DFT results

In-Ga-O in the amorphous phase (In:Ga at. ratio 3:1), In atom (bonded to 5 O; 3.43 Å from the defect) at two interstitial H from a split H2 (charge 0; as one H on metal and a hydroxyl; the metals nearest to either H are In at 1.9 Å, In at 2.4 Å, Ga at 2.4 Å, In at 2.5 Å and In at 2.9 Å) by LAK on r²SCAN geometries (remark: such values missed their lab check, which had only other elements; a learned potential made the glass; the sign means little, as η is near 1) -> quadrupole coupling C_Q of ¹¹⁵In 126 MHz
amorphous In-Zn oxide (In:Zn = 1:2), In atom (bonded to 6 O at 2.13 to 2.42 Å), defect-free, quenched sample 7 by LAK on r²SCAN geometries (remark: such values missed their lab check, which had only other elements; a learned potential made the glass; the sign means little, as η is near 1) -> quadrupole coupling C_Q of ¹¹⁵In -175 MHz
amorphous InGaZnO_x (In/Ga/Zn molar ratio 2/3/1), In atom (bonded to 6 O; to 5 O without the defect; 2.74 Å from the defect) at interstitial H (charge -1; as a hydroxyl; nearest metals In at 2.6 Å, Ga at 2.6 Å, In at 2.7 Å, Ga at 2.8 Å and In at 2.8 Å) by HSE06 on r²SCAN geometries (remark: such values missed their lab check, which had only other elements; a learned potential made the glass; metals trap two of the electrons, and in HSE06 such forms are almost never as stable as charge +1; includes a lasting rearrangement of the glass) -> quadrupole coupling C_Q of ¹¹⁵In 226 MHz
amorphous In-Zn oxide (In:Zn = 5:1), In atom (bonded to 6 O at 2.06 to 2.33 Å), defect-free, quenched sample 6 by LAK on r²SCAN geometries (remark: such values missed their lab check, which had only other elements; a learned potential made the glass) -> quadrupole coupling C_Q of ¹¹⁵In 276 MHz
In-Ga-O in the amorphous phase (In:Ga at. ratio 2:1), In atom (neighbours O at 2.16, 2.19, 2.24, 2.24 and 2.29 Å; H at 1.89 Å; nearest metal In at 3.29 Å; 1.89 Å from the defect) at an O vacancy holding one H (charge +1; as H on metal; the missing O was bonded to 4 In; nearest metals In at 2.0 Å, In at 2.2 Å, In at 2.3 Å, In at 2.6 Å and In at 3.6 Å) by HSE06 on r²SCAN geometries (remark: such values missed their lab check, which had only other elements; a learned potential made the glass) -> quadrupole coupling C_Q of ¹¹⁵In 84 MHz, field-gradient asymmetry η 0.40
In-Ga-O in the amorphous phase (In:Ga at. ratio 1:2), In atom (bonded to 6 O; 3.68 Å from the defect) at an O vacancy holding one H (charge -1; as H on metal; the missing O was bonded to 3 Ga; nearest metals Ga at 1.6 Å, In at 2.2 Å, Ga at 2.3 Å, Ga at 2.9 Å and Ga at 3.4 Å) by LAK on r²SCAN geometries (remark: such values missed their lab check, which had only other elements; a learned potential made the glass; metals trap two of the electrons, and in HSE06 such forms are almost never as stable as charge +1; the sign means little, as η is near 1) -> quadrupole coupling C_Q of ¹¹⁵In 74 MHz
In-Zn-O in the amorphous phase (In:Zn at. ratio 1:1), In atom (bonded to 5 O; to 6 O without the defect; 3.99 Å from the defect) at an O vacancy holding two H (charge +2; as one H on metal and a hydroxyl; the missing O was bonded to 3 In; nearest metals In at 1.9 Å, In at 2.3 Å, In at 2.7 Å, Zn at 3.3 Å and Zn at 3.4 Å) by DFT-r2SCAN (remark: such values missed their lab check, which had only other elements; a learned potential made the glass; includes a lasting rearrangement of the glass) -> quadrupole coupling C_Q of ¹¹⁵In 335 MHz, field-gradient asymmetry η 0.19
In-Zn-O in the amorphous phase (In:Zn at. ratio 2:1), In atom (bonded to 5 O; to 6 O without the defect; 3.94 Å from the defect) at an O vacancy (charge +2; the missing O was bonded to 3 In and 1 Zn; nearest metals In at 2.3 Å, Zn at 2.4 Å, In at 2.7 Å, In at 2.8 Å and In at 3.0 Å) by DFT-r2SCAN (remark: such values missed their lab check, which had only other elements; a learned potential made the glass; includes a lasting rearrangement of the glass) -> quadrupole coupling C_Q of ¹¹⁵In 259 MHz, field-gradient asymmetry η 0.44
amorphous InGaZnO_x (In/Ga/Zn molar ratio 10/1/1), In atom (bonded to 6 O; 2.90 Å from the defect) at interstitial H (charge +1; as a hydroxyl; nearest metals Ga at 2.4 Å, In at 2.6 Å, In at 2.8 Å, In at 2.9 Å and Zn at 3.2 Å) by LAK on r²SCAN geometries (remark: such values missed their lab check, which had only other elements; a learned potential made the glass; includes a lasting rearrangement of the glass) -> quadrupole coupling C_Q of ¹¹⁵In 190 MHz
amorphous InGaZnO4 (cooled at 3 K/ps), In atom (bonded to 6 O; 2.13 Å from the defect) at an O vacancy (charge +2; the missing O was bonded to 1 In, 1 Ga and 1 Zn; nearest metals In at 2.1 Å, Ga at 2.4 Å, Zn at 2.7 Å, Ga at 3.6 Å and Ga at 3.7 Å) by LAK on r²SCAN geometries (remark: such values missed their lab check, which had only other elements; a learned potential made the glass; includes a lasting rearrangement of the glass) -> quadrupole coupling C_Q of ¹¹⁵In 137 MHz
amorphous In-Ga-Zn oxide (In:Ga:Zn = 1:4:1), In atom (with a share of the trapped electrons; neighbours O at 2.21, 2.22, 2.24 and 2.29 Å; nearest metal Ga at 2.71 Å; 1.19 Å from the defect) at an O vacancy (charge 0; the missing O was bonded to 1 In and 2 Ga; nearest metals In at 1.2 Å, Ga at 1.6 Å, Ga at 3.2 Å, Ga at 3.3 Å and Ga at 3.4 Å) by LAK on r²SCAN geometries (remark: such values missed their lab check, which had only other elements; a learned potential made the glass; includes a lasting rearrangement of the glass; the sign means little, as η is near 1) -> quadrupole coupling C_Q of ¹¹⁵In -305 MHz, field-gradient asymmetry η 0.85
amorphous InGaZnO_x (In/Ga/Zn molar ratio 3/1/1), In atom (with a share of the trapped electrons; neighbours O at 2.05, 2.06, 2.18 and 2.39 Å; nearest metal Ga at 2.66 Å; 1.82 Å from the defect) at an O vacancy holding one H (charge -1; as H on metal; the missing O was bonded to 3 In and 1 Ga; nearest metals Ga at 1.6 Å, In at 1.8 Å, In at 2.3 Å, In at 2.7 Å and In at 3.4 Å) by HSE06 on r²SCAN geometries (remark: such values missed their lab check, which had only other elements; a learned potential made the glass; metals trap two of the electrons, and in HSE06 such forms are almost never as stable as charge +1) -> quadrupole coupling C_Q of ¹¹⁵In -240 MHz, field-gradient asymmetry η 0.82
amorphous InGaZnO_x (In/Ga/Zn molar ratio 3/2/1), In atom (bonded to 6 O; 3.72 Å from the defect) at an O vacancy holding one H (charge -1; as H on metal; the missing O was bonded to 1 In, 1 Ga and 1 Zn; nearest metals In at 1.7 Å, Ga at 1.8 Å, Ga at 2.7 Å, Ga at 3.1 Å and In at 3.7 Å) by DFT-r2SCAN (remark: such values missed their lab check, which had only other elements; a learned potential made the glass; metals trap two of the electrons, and in HSE06 such forms are almost never as stable as charge +1; includes a lasting rearrangement of the glass) -> quadrupole coupling C_Q of ¹¹⁵In 123 MHz, field-gradient asymmetry η 0.84
amorphous In2O3, In atom (bonded to 6 O; 3.62 Å from the defect) at interstitial H (charge -1; as a hydroxyl; nearest metals In at 2.6 Å, In at 2.7 Å, In at 2.7 Å, In at 2.7 Å and In at 2.9 Å) by HSE06 on r²SCAN geometries (remark: such values missed their lab check, which had only other elements; a learned potential made the glass; it may ionize in a larger cell; metals trap two of the electrons, and in HSE06 such forms are almost never as stable as charge +1) -> quadrupole coupling C_Q of ¹¹⁵In -336 MHz
In-Ga-O in the amorphous phase (In:Ga at. ratio 1:1), In atom (bonded to 6 O at 2.09 to 2.47 Å), defect-free quenched configuration #8 by LAK on r²SCAN geometries (remark: such values missed their lab check, which had only other elements; a learned potential made the glass) -> quadrupole coupling C_Q of ¹¹⁵In 302 MHz
amorphous InGaZnO_x (In/Ga/Zn molar ratio 4/1/1), In atom (bonded to 6 O; 3.70 Å from the defect) at interstitial H (charge +1; as a hydroxyl; nearest metals In at 2.4 Å, In at 2.6 Å, In at 2.7 Å, Ga at 2.8 Å and Ga at 2.8 Å) by HSE06 on r²SCAN geometries (remark: such values missed their lab check, which had only other elements; a learned potential made the glass; includes a lasting rearrangement of the glass) -> quadrupole coupling C_Q of ¹¹⁵In -220 MHz